We ran DFT-r2SCAN on a (0001)-oriented Hf5Sn3 surface (P63/mcm) and found that its work function is 3.42 eV. We ran DFT-r2SCAN on La3Te4 (I-43d) and found that its net magnetic moment is 0.00 μB per atom.